At the r2SCAN level, a Ga atom (bonded to 4 O; to 5 O without the defect; 2.14 Å from the defect) at an O vacancy holding one H (charge -1; as H on metal; the missing O was bonded to 1 In, 1 Ga and 2 Zn; nearest metals Zn at 1.8 Å, Zn at 1.9 Å, Ga at 2.1 Å, In at 2.4 Å and In at 3.4 Å) in a-InGaZnO (In:Ga:Zn = 2:3:1) (remark: not checked against measurements; a learned potential made the glass; metals trap two of the electrons, and in HSE06 such forms are almost never as stable as charge +1; without the cell's charged background, about 0.2 eV higher per unit of positive charge; with the core hole its sign may differ) shows an initial-state contribution to the Ga 1s binding energy shift from the average over Ga atoms in the defect-free film of 0.41 eV and an initial-state Ga 1s core-level shift (CLS) from the same atom's binding energy in the pristine structure of 0.19 eV.